First-principles data

Si, Pt_Si-Sn_Si associate, total magnetic moment 0 μB for q = +2 and 1 μB for q = +1; DD-r²SCAN; (+/2+) double donor level above the valence band 0.04 eV; (+/2+) double donor level below the conduction band 1.11 eV
m-HfO2, point defect Mo_Hf, energetically preferred configuration in each charge state; HSE06 (remark: not checked against measurements); (-/0) acceptor level above the valence band 3.95 eV; shift per unit pressure of the (0/-1) defect level measured from the valence band edge, ET − EV 35 meV/GPa; pressure coefficient of EC − ε(0/-1) -34 meV/GPa
rhombohedral BaTiO3 (No. 160), point defect Ga_Ba; HSE06 (remark: the host's gap is unsure; this method missed its lab check); (-/+) transition level above the valence band 3.05 eV; (-/+) transition level below the conduction band 1.24 eV
substitutional F on the Se site in freestanding 1T-HfSe2 monolayer; r²SCAN+rVV10+SOC (remark: a shallow level, mostly set by the cell's size; depends on the cell's size; such values missed their lab check); (0/+) donor level above the valence band 0.62 eV; (0/+) donor level below the conduction band 0.17 eV; defect level ε(+1/0) with respect to the vacuum level -5.10 eV
GaP, point defect Si_i; G0W0@r²SCAN + r²SCAN relaxation energies (remark: a lower state may be missing; the guest may have taken a host atom's site; not converged with the cell's size; not checked against measurements); (0/2+) transition level above the valence band 1.22 eV; (-/0) acceptor level above the valence band 1.72 eV
Cu2O (Pn-3m), Sr on Cu's site; HSE06 (remark: spin-orbit coupling matters here, and is left out; a less sure level; may be too deep; this method missed its lab check); (0/+) donor level above the valence band 1.73 eV; (0/+) donor level below the conduction band 0.30 eV
MgO, point defect Zn_i; G0W0@r²SCAN + r²SCAN relaxation energies (remark: a lower state may be missing; the host's gap may be too narrow; not converged with the cell's size; not checked against measurements); (+/2+) double donor level above the valence band 5.96 eV; (0/+) donor level above the valence band 6.21 eV
diamond-cubic Ge (Fd-3m), interstitial C, net spin 1 μB at charge +1 and 0 μB at charge 0; HISS (remark: the spin is unsure; this method missed its lab check); (0/+) donor level above the valence band 0.52 eV; (0/+) donor level below the conduction band 0.54 eV